K6BaS4 in P42/nmc, gap: HSE06, wavelength: 589, thickness: 500 by r2SCAN with independent particles and HSE06's gap, where absorption reaches 1 per μm (remark: 0.32 eV above the gap) -> absorption onset (α = 1 μm⁻¹) 3.58 eV
LaSbSr3Te3 in P4/mmm, tetragonal by r2SCAN+rVV10 with independent particles and HSE06's gap, where absorption reaches 1 per μm -> absorption onset (α = 1 μm⁻¹) 0.51 eV
CaRbSb in P4/nmm, tetragonal by r2SCAN+rVV10 with independent particles and r2SCAN+rVV10's gap, where absorption reaches 1 per μm (remark: by direct transitions alone, 0.12 eV above the indirect gap) -> absorption onset (α = 1 μm⁻¹) 2.19 eV
Ge2LiN3 in Imm2, orthorhombic by r2SCAN+rVV10 with independent particles and HSE06's gap, where absorption reaches 1 per μm (remark: by direct transitions alone, 0.30 eV above the indirect gap) -> absorption onset (α = 1 μm⁻¹) 3.51 eV
antifluorite dipotassium hexachloropalladate by r2SCAN+rVV10 with independent particles and r2SCAN+rVV10's gap, where absorption reaches 1 per μm (remark: by direct transitions alone, 0.63 eV above the indirect gap) -> absorption onset (α = 1 μm⁻¹) 1.85 eV
In2Sn17 in C2, monoclinic by r2SCAN+rVV10 with independent particles and HSE06's gap, where absorption reaches 1 per μm (remark: by direct transitions alone, 0.37 eV above the indirect gap) -> absorption onset (α = 1 μm⁻¹) 1.11 eV
CuSnSbSe3 in Pmn21 by an independent-particle absorption spectrum (r2SCAN, shifted to HSE06's gap) (remark: 0.50 eV above the gap) -> absorption onset (α = 1 μm⁻¹) 1.41 eV
RbCuO in Cmcm by an independent-particle absorption spectrum (r2SCAN, shifted to HSE06's gap) (remark: by direct transitions alone, 0.07 eV above the indirect gap) -> absorption onset (α = 1 μm⁻¹) 2.40 eV